{"formula": "α-Al2O3", "sg": "R-3c", "case": "C on O's site next to Zn on Al's site, charge +2, C1 symmetry, atom: the defect's C, with 2 O, 1 Zn and 1 Al as neighbours", "xc": "DFT (r2SCAN)", "largest eigenvalue of the on-site force-constant matrix (all other atoms held fixed) [eV/Å²]": 33.6, "on-site IFC (intermediate axis, other atoms fixed) [eV/Å²]": 25.0, "on-site force constant along the softest direction (all other atoms fixed) [eV/Å²]": 14.0}
{"formula": "4H-carborundum", "case": "C–Mg defect pair (Cᵢ–Mg_{Si}), 4H polytype, charge +1, Cs symmetry, atom: the defect's C, with 3 C and 1 Mg as neighbours", "xc": "DFT (r2SCAN)", "largest eigenvalue of the on-site force-constant matrix (all other atoms held fixed) [eV/Å²]": 32.4, "on-site IFC (intermediate axis, other atoms fixed) [eV/Å²]": 18.5, "on-site force constant along the softest direction (all other atoms fixed) [eV/Å²]": 13.3}
{"formula": "2H-MoS2", "sg": "P63/mmc", "case": "vacancy of S next to interstitial H, 2H polytype, at the measured lattice, charge -1, C3v symmetry, atom: the defect's H, with 3 Mo and 1 S as neighbours", "xc": "DFT (r2SCAN)", "largest eigenvalue of the on-site force-constant matrix (all other atoms held fixed) [eV/Å²]": 4.61, "on-site IFC (intermediate axis, other atoms fixed) [eV/Å²]": 1.09, "on-site force constant along the softest direction (all other atoms fixed) [eV/Å²]": 1.05, "decrease in harmonic zero-point energy on replacing hydrogen with deuterium [meV]": 40}
{"formula": "h-boron nitride", "sg": "No. 194", "case": "H–N defect pair (Hᵢ–N_{B}), at the measured lattice, charge 0, Cs symmetry, atom: the defect's H, with 1 N as neighbours", "xc": "DFT (r2SCAN)", "largest eigenvalue of the on-site force-constant matrix (all other atoms held fixed) [eV/Å²]": 45.2, "on-site IFC (intermediate axis, other atoms fixed) [eV/Å²]": 5.38, "on-site force constant along the softest direction (all other atoms fixed) [eV/Å²]": 2.83, "decrease in harmonic zero-point energy on replacing hydrogen with deuterium [meV]": 98}